When the point defect Cr_i in zinc-blende BP (F-43m) (neutral charge state) is calculated with HSE06 (remark: from a small supercell, whose images affect the defect strongly), the separation between the chromium atom and each of its 4 nearest boron atoms is 2.02 Å, the Cr–B stretching force constant for the 4 nearest B neighbors is 5.8 eV/Å², the separation between the chromium atom and each of its 6 nearest phosphorus atoms is 2.35 Å and the Cr–P stretching force constant for the 6 nearest P neighbors is 7.7 eV/Å².
When an unsupported (110) film with a thickness of 1.71 nm, made of NiSi2 (Fm-3m) (9 monolayers) is calculated with RPBE on rescaled r2SCAN geometries (remark: this method missed its lab check on elements' work functions), the work function is 4.50 eV.
When t-phase (P42/nmc) Hf0.75Zr0.25O2 with an uncompensated O-vacancy concentration of 4.69% of O sites (no applied stress, one SQS realization with cell contents Hf24Zr8O61) is calculated with PBEsol (remark: the same calculation in r2SCAN+rVV10 missed its lab check), the energy referenced to the polar Pca21 structure is 53.1 meV per formula unit.
When orthorhombic Pca2_1 Hf0.5Zr0.5O2 with Y and Ga on 6.25% and 6.25% of the cation sites and compensating V_O on 3.12% of the O sites (stress-free, one Hf14Zr14Y2Ga2O62 SQS, homogeneous ferroelectric reversal along the tetragonal-mediated path) is calculated with r2SCAN+rVV10 (remark: not checked against measurements; the tetragonal structure is distorted), the transition-state energy for polarization switching, relative to the initial polar state is 44.6 meV per formula unit, the ΔE between final and initial polarization states, E_final − E_initial, with dopants kept on their original sites is 42.1 meV per formula unit and the spontaneous polarization P_s (half the switched charge along c) is 39.5 μC cm⁻².
We ran binary-encounter-Bethe (BEB) theory on Hartree-Fock orbitals with an ωB97M-V threshold on gaseous VEtCl3 (name: trichloro(ethyl)vanadium) (remark: not checked against measurements; Hartree-Fock's electronic state may differ from DFT's) and found that its ⟨σ_ion v⟩ for Maxwellian electrons at kT_e = 2 eV is 3.8e-16 m³/s, its ⟨σ_ion v⟩ for Maxwellian electrons at kT_e = 3 eV is 3.2e-15 m³/s, its ⟨σ_ion v⟩ for Maxwellian electrons at kT_e = 5 eV is 2.2e-14 m³/s and its ⟨σ_ion v⟩ for Maxwellian electrons at kT_e = 10 eV is 1.2e-13 m³/s.
When m-ZrO2(-111), clean before modification, with 3.0 O nm⁻² converted to 2 F each (periodic surface cell, 1.33 nm² in area) is calculated with r2SCAN+rVV10, the shift of the vacuum level from the unmodified surface, relative to the potential deep in the slab is 0.56 eV.
When tricarbonyl(trimethylenemethane)ruthenium adsorbed on a full inhibitor layer of acetic acid (bound by AcOH → C2H3O* + O* + ½ H2; 3.9 per nm²) on bare Mo(110) surface (in-plane cell area 1.54 nm², pressure of the gas 10 Pa) is calculated with transition-state theory on r2SCAN+rVV10 (remark: not checked against measurements; the inhibitors move aside, over an unknown barrier; with estimated vibrations), the log10 of the equilibrium fractional coverage by the intact molecule at 250 °C, ignoring reactions is -9.5.
We ran optB88-vdW//r2SCAN+rVV10 on the reaction RuCpEt(CO)2 → Ru(C5H5)(CO)2* + Et* (RuCpEt(CO)2 = dicarbonyl(cyclopentadienyl)(ethyl)ruthenium) on bare W(110) (1.13 nm² cell) (remark: r2SCAN+rVV10 missed its lab check on barriers) and found that its energy barrier with respect to the adsorbed state is 0.50 eV and its transition-state energy referenced to the reactants at infinite separation is -3.14 eV.
We ran dielectric-dependent range-separated hybrid r2SCAN on Cd on Sn's site in free-standing monolayer 1T-SnS2 and found that its favoured charge state q for E_F in the middle of the gap is 0.00 e, its maximum stable charge state is 1 e and its lowest stable charge state is -2 e.
When the reaction OH* + MeSH → SMe* + H2O (MeSH = methanethiol) on amorphous Al2O3 with 7.2 OH per nm² (1.11 nm² cell) is calculated with rev-vdW-DF2//r2SCAN+rVV10 (remark: not checked against measurements; one patch of a glass that a learned potential made; the product isn't quite the equation's; the slab has a lower form), the E(separated products) − E(separated reactants) is 0.20 eV.
When cleavage fracture on a (0001) plane decorated with Li_Ru substitutional defects in Ru (P63/mmc) (3.95 Li atoms/nm² (1 per 4 primitive surface cells), charge-neutral supercell, cleaved between atomic layers 2.13 Å apart, Li on the relaxed cleavage surface) is calculated with r2SCAN, the Bader charge on Li is 0.86 e, the shortest Li-Ru interatomic distance is 2.755 Å and the z(Li) − z(topmost host atom) is 0.53 Å.
We ran PBEsol on HSE06 geometries on the (B_Si + Au_Si) complex in diamond cubic Si (charge 0, spin 1, about C1 symmetry, nucleus: B with 3 Si at 2.05 to 2.06 Å and 1 Au at 2.27 Å, part of the defect and with the most spin) (remark: the ground state is unsure) and found that its isotropic hyperfine parameter a for ¹¹B is 7.30 MHz, its ¹¹B anisotropic hyperfine constant b (A∥ = a + 2b) is 6.20 MHz, its boron-11 quadrupole coupling constant (QCC) is 0.73 MHz and its net spin within the atom's Voronoi cell is 0.245 electrons.
When the point defect Mn_Ga in monoclinic Ga2O3 (charge 0, spin 2, on the Ga site with 6 O at a mean 2.00 Å, about C1 symmetry, nucleus: Ga with 6 O at 1.94 to 2.07 Å, 3.06 Å from the atom with the most spin, mean of 2 alike) is calculated with DD-PBE0 on HSE06 geometries (remark: the isotropic part lacks core polarization), the isotropic hyperfine parameter a(⁶⁹Ga) is 9.18 MHz and the axial hyperfine coupling constant b of ⁶⁹Ga (with A∥ = a + 2b) is 0.79 MHz.
When the initial uptake of trimethylaluminium after the inhibitor acetic acid (100 Pa; a full layer wherever it stays) on bare copper(111) versus amorphous Al2O3, OH coverage 7.2 nm⁻² (10 Pa precursor partial pressure) is calculated with transition-state theory on rev-vdW-DF2//r2SCAN+rVV10 (no better than guessing on published processes) (remark: this method missed its lab check on sticking probabilities; first steps on ideal surfaces, not a film's selectivity; one patch of a glass that a learned potential made; the limits are for a further step that takes 1 s or no time; the slab has a lower form; this approach missed its lab check on selectivity; uptake on Al2O3 is rough; uptake on Cu(111) is rough), the minimum log10 ratio of the uptake rate on Cu(111) to that on Al2O3 at 350 °C is 1.6 and the maximum log10 ratio of uptake rates, Cu(111) over Al2O3, at 350 °C (upper bound) is 7.7.
We ran RPBE on r2SCAN geometries on an additional phosphorus atom in the amorphous Ti37Al27C36 matrix (largest-void insertion with ionic relaxation, mean of the per-site values) (remark: the same calculation in r2SCAN missed its lab check; a learned potential made the glass; single hops understate the barrier to diffusion) and found that its lowest single-hop migration barrier is 0.97 eV and its solution energy at the transition state of the lowest-barrier hop (bulk P reference) is 0.53 eV.
We ran r2SCAN with HSE06 band edges on the point defect Hf_Cu in cuprite Cu2O (μ_i = μ_i(pure element) for every species) (remark: not checked against measurements) and found that its formation energy for E_F in the middle of the band gap is -2.03 eV and its favored charge state for the Fermi level at the gap center is 1 e.
We ran transition-state theory on optB88-vdW//r2SCAN+rVV10 on the reaction CoCp(CO)2 → CoC7H5O2* (in which the surface's Si-N bond parts; CoCp(CO)2 = dicarbonyl(cyclopentadienyl)cobalt) on NH2/NH-terminated amorphous Si3N4 (4.3 NH2/nm², 4.3 NH/nm²) (in-plane cell area 1.16 nm², pressure of the gas 10 Pa) (remark: r2SCAN+rVV10 missed its lab check on sticking probabilities; its edge-sharing tetrahedra may be unusually reactive; one patch of a glass that a learned potential made; the product can fall back, so it assumes a further step that takes 1 s; the slab has a lower form; with estimated vibrations) and found that its log10 of the net rate per site in s⁻¹ at 150 °C, for this reaction in the absence of competing ones is -11.1, its log10 of the net rate per site in s⁻¹ at 250 °C, for this reaction in the absence of competing ones is -9.5, its log10 of the net rate per site in s⁻¹ at 350 °C, for this reaction in the absence of competing ones is -9.4 and its log10 of the net rate per site in s⁻¹ at 450 °C, for this reaction in the absence of competing ones is -10.2.
When transition state 2 of the aqueous Si(NH2)2F-NHSiH3 + HCl reaction (Si-N cleavage, silicon nitride cluster model) (3 further explicit waters, etchant at 1 mol/L, its parts already together, associative path; at this point: H transfer) is calculated with B3LYP-D4/C-PCM, the Si–N distance to the leaving group is 1.715 Å and the imag. freq. (abs. value) is 513 cm^-1.
When thermal ALD of CoSi2 on Si-terminated CoSi2(111) using Co(Me-amd)2 followed by Si2H6 (doses: 10 Pa for 2 s then 100 Pa for 10 s, with 5 s purges, Me-amd: N,N'-dimethylacetamidinate) is calculated with a mean-field microkinetic model on RPBE//rev-vdW-DF2 (worse than guessing on published processes) (remark: this model missed its lab check; growth from the precursor alone may be false; the precursor already loosens a ligand as it lands; the model has no sink for the precursor's carbon, so any that stays limits growth; no sign that the precursor is stable; a dose's limit may be the assumed depth at some temperatures), the upper bound of the ALD temperature window, 50–400 °C scan is 400 °C.
We ran r2SCAN-D4/SMD//B3LYP-D4 with no outer waters and a literature proton hydration energy on the aqueous half-reaction [Co(H2O)6]³⁺ + e⁻ ⇌ [Co(H2O)6]²⁺ (remark: the same calculation in ωB97M-V/SMD missed its lab check; the method's mean absolute error on like measurements is 0.26 V) and found that its standard reduction potential E° versus the standard hydrogen electrode is 2.07 V.
We ran CCSD(T)//ωB97X-D3(BJ) on the gas-phase dissociative ionization e⁻ + V(OH) → V + OH⁺ + 2 e⁻ (remark: not checked against measurements; a ground state's spin is unsure) and found that its 0 K thermochemical limit for the reaction is 17.29 eV.
When the reaction H2* + Cl* → HCl* + H* on Al-terminated Al3Ta(110) is calculated with rev-vdW-DF2, the TS bond distance of the cleaving H–H bond is 1.50 Å, the H···Cl distance in the TS geometry (bond making) is 1.35 Å, the ν_imag of the transition state (magnitude, slab frozen) is 164 cm^-1, the q_Bader(ads) at the TS is -0.86 e and the zero-point vibrational energy correction to the forward reaction barrier is 0.00 eV.
When the Σ75 (7-51)[11-2] symmetric tilt grain boundary in CsCl-type NiAl is calculated with PBEsol (remark: not checked against measurements; may depend on the cell's size), the grain boundary formation energy is 1.245 J m-2.
We ran HSE06 ΔSCF on a C atom (bonded to 1 H at 1.11 Å and 3 Si at 1.90 to 1.91 Å; bonded to the added H; 3.6 Å into the 4H-SiC from the interface at the Si face (0001) of 4H-SiC) at interstitial H (charge +1; 4.5 Å into the 4H-SiC from the interface at the Si face (0001) of 4H-SiC) in a stack of SiO2 on the basal planes of 4H-SiC (remark: atoms' shifts narrowly missed their lab check; one small model of the interface) and found that its C 1s chemical shift relative to the same atom in the absence of the defect is 1.20 eV.